crystal; symmetry; method; result
monoclinic La3Zn2Si4; C2/m, #12; DFT-r2SCAN; "states at the Fermi level per eV per atom of its element (La 5d) 0.67; states at the Fermi level per eV per atom of its element (La 4f) 0.063; states at the Fermi level per eV per atom of its element (Zn 3d) 0.009; states at the Fermi level per eV per atom of its element (Si 3p) 0.096"
triclinic Li2Mg[B6O7(OH)6]2·2H2O; P-1, #2; r2SCAN+rVV10; "quadrupole coupling size (Mg) 9.29 MHz; highest NQR line (Mg) 2.64 MHz"
orthorhombic KNiPuS3; Cmcm, #63; DFT-r2SCAN; "quadrupole coupling size (Ni) 43.3 MHz; highest NQR line (Ni) 22.0 MHz"
trigonal CdAl2Br6Cl2; P-3, #147; r2SCAN+rVV10 shifted to the HSE06 gap; "refractive index at long wavelengths 1.78; electronic permittivity 3.18; refractive index at 589 nm 1.82; birefringence at long wavelengths 0.027; birefringence at 589 nm 0.030; Abbe number 29"
La11Pd4Zn9; Cmmm; DFT-r2SCAN; "nearest neighbours (Zn–Zn) 2.84 Å; nearest neighbours (Pd–Zn) 2.95 Å; nearest neighbours (La–Pd) 2.98 Å; nearest neighbours (La–Zn) 3.22 Å"
monoclinic Cu2BrCl3; C2/m, #12; r2SCAN+rVV10; computed least direct gap 0.86 eV
monoclinic Ba2AmWO6; C2/m, #12; DFT-HSE06; computed least direct gap 0.96 eV
CsRbAgP; P21/m; r2SCAN+rVV10; mean electron mass 0.39 m_e
hexagonal strontium zinc oxysulfide; P63mc, #186; DFT-HSE06; "computed least direct gap 3.82 eV; computed band gap with spin-orbit coupling 3.81 eV"
triclinic RbLiN2H4S2O6; P-1, #2; DFT-r2SCAN; "shear modulus 11.7 GPa; Young's modulus 30.0 GPa; Poisson ratio 0.28; density 2.46 g/cm³; hydrostatic bulk modulus 21.9 GPa; universal anisotropy index 0.46"
tetragonal CoRh12Pt3; P4/mmm, #123; DFT-r2SCAN; "states at Fermi level with spin-orbit coupling 1.29 per eV per atom; cohesive energy with spin-orbit coupling 5.21 eV/atom"
La3Pt4In4; Immm; DFT-r2SCAN; states at the Fermi level 0.48 per eV per atom
Co4GaS8; F-43m; DFT-r2SCAN; "states at the Fermi level per eV per atom of its element (Co 3d) 1.09; states at the Fermi level per eV per atom of its element (Ga 4s) 0.001; states at the Fermi level per eV per atom of its element (Ga 4p) 0.024; states at the Fermi level per eV per atom of its element (S 3p) 0.67"
orthorhombic Sc3Ni2Ge3; Cmcm, #63; DFT-r2SCAN; resistivity times mean free path along worst axis 43.3 ×10⁻¹⁶ Ω m²
tetragonal Pd12PtIn3; P4/mmm, #123; DFT-r2SCAN; "absorption of a small sphere in water (400 to 700 nm) 17 μm²/μm³; absorption of a small sphere in water (700 to 1350 nm) 3.8 μm²/μm³"
BaPdSeO6; P312; DFT-r2SCAN; mean electron mass 2.00 m_e